Calculated properties

OH-terminated amorphous SiO2 (4.1 OH nm⁻²), reaction OH* + imidazole → N2C3H3* + H2O, simulation cell cross-section 1.45 nm²
functional: r2SCAN+rVV10
remark: this method missed its lab check on barriers; one patch of a glass that a learned potential made; the adsorbed and transition states count from slightly different forms of the surface; the reference surface relaxed to a lower form; the slab has a lower form
ΔE‡ (from the adsorbed state): 2.09 eV

otherwise H-covered Si(001)-2×1 at ε∥ = +3.0%, reaction Cl* + H* → HCl(g) (recombinative desorption; both atoms leave one Si atom) with both atoms from the first of two neighbouring top atoms that aren't dimerised (SiH-Cl and SiH-H), periodic surface cell, 2.51 nm²
functional: RPBE//r2SCAN+rVV10
remark: r2SCAN+rVV10 missed its lab check on barriers
activation energy: 2.39 eV
energy barrier of the reverse surface reaction, from adsorbed products: 0.45 eV